DFT results

DFT (r2SCAN) gives monoclinic PbMgCs₂SeS₃ in Cm, No. 8 a formation energy of -1.09 eV/atom. DFT (r2SCAN) gives tetragonal ordered In₀.₂Al₀.₈Sb₀.₆As₀.₄ in I4̄m2, No. 119 a formation energy of -0.35 eV/atom. hybrid DFT (HSE06) predicts that LaYPdCu in Amm2 has a formation energy of -0.60 eV/atom. DFT (r2SCAN) predicts that cubic ZnNaRb₂F₆ in Fm3̄m, No. 225 has a formation energy of -2.64 eV/atom. PET-OMat-S (machine-learned potential) predicts that cubic ZnBe₂ in Fd3̄m, No. 227 has a formation energy of 0.04 eV/atom. PET-OMAD-S (machine-learned potential) predicts that RuIn3 in P42/mnm has a formation energy of -0.15 eV/atom. DFT (PBEsol) gives tetragonal ZnAuCuGeTe₄ in I4̄, No. 82 a formation energy of -0.10 eV/atom. DFT (LDA) predicts that K3AlGa2Sb3H3 in Cm (remark: doubtful: it includes the strain energy of another functional's geometry) has a formation energy of -0.35 eV/atom. DFT (LDA) gives trigonal ordered In₀.₅Al₀.₅As₀.₂₅Sb₀.₇₅ in P3m1, No. 156 a formation energy of -0.17 eV/atom. LAK predicts that orthorhombic ZrWTa₂C₄ in Cmmm, No. 65 (remark: doubtful: it includes the strain energy of another functional's geometry) has a formation energy of -0.55 eV/atom. DFT (r2SCAN) gives hexagonal Cu₃Nb in P6₃/mmc, No. 194 a formation energy of 0.16 eV/atom. SCAN predicts that ZnInAlSe3Te in P1 (remark: doubtful: it includes the strain energy of another functional's geometry) has a formation energy of -0.72 eV/atom. DFT (r2SCAN) gives orthorhombic ordered In₀.₂₅Ga₀.₇₅P₀.₂₅Sb₀.₅As₀.₂₅ in Pmm2, No. 25 a formation energy of -0.28 eV/atom. DFT (PBEsol) predicts that Y2GeC in R-3m has a formation energy of -0.52 eV/atom. DFT (PBEsol) predicts that monoclinic Au₂BaP₂ in P2₁/m, No. 11 has a formation energy of -0.56 eV/atom. optB88-vdW gives tetragonal Al₃PtPd₂ in P4/mmm, No. 123 a formation energy of -0.88 eV/atom. DFT (r2SCAN) gives orthorhombic SnNa₂Br₄ in Cmmm, No. 65 a formation energy of -1.48 eV/atom. r2SCAN+rVV10 gives monoclinic ordered Ge₀.₅Sn₀.₅SSe in Pm, No. 6 a formation energy of -0.36 eV/atom. DFT (r2SCAN) predicts that cubic PbMgF₆ in Fm3̄m, No. 225 has a formation energy of -2.74 eV/atom. HSE06+D3(BJ) predicts that trigonal ReNbS₃Se in P3m1, No. 156 has a formation energy of -0.82 eV/atom. RPA@r2SCAN gives tetragonal ZnCr₂ in I4/mmm, No. 139 (remark: not the ground state; doubtful: it includes the strain energy of another functional's geometry) a formation energy of 0.14 eV/atom. mBEEF gives orthorhombic RhYLaGe in Amm2, No. 38 a formation energy of -0.92 eV/atom. MS-PBEl predicts that rhombohedral Ag₃Si₂ in R3̄m, No. 166 has a formation energy of 0.27 eV/atom. DFT (r2SCAN) predicts that tetragonal Y₂Ag in P4/mmm, No. 123 has a formation energy of -0.21 eV/atom. hybrid DFT (HSE06) gives orthorhombic ZnSnSe₂ in Pmmn, No. 59 (remark: doubtful: it includes the strain energy of another functional's geometry) a formation energy of -0.53 eV/atom. hybrid DFT (HSE06) gives rhombohedral ordered Ga₀.₄Al₀.₆P₀.₆As₀.₄ in R3m, No. 160 a formation energy of -0.61 eV/atom. DFT (PBEsol) gives orthorhombic ordered Hf₀.₅Ti₀.₅S₂ in Pmn2₁, No. 31 a formation energy of -1.33 eV/atom. In experiments on Ag0.5Cd0.5 (alloy, Pm-3m), the formation enthalpy is -7.74 kJ/mol (304 K, liquid tin solution calorimetry). DFT (LDA) gives tetragonal AgCd in P4/nmm, No. 129 a formation energy of -0.05 eV/atom. DFT (PBEsol) predicts that orthorhombic CoCr₃ in Pmmm, No. 47 has a formation energy of 0.20 eV/atom. PET-OMat-S (machine-learned potential) predicts that WMoGe2Si2 in Amm2 has a formation energy of -0.19 eV/atom. vdW-DF3-opt2 gives Ir2Hg5 in C2/m a formation energy of 0.31 eV/atom. DFT (PBEsol) gives orthorhombic ordered W₀.₇₅Mo₀.₂₅C in Cmm2, No. 35 a formation energy of -0.24 eV/atom.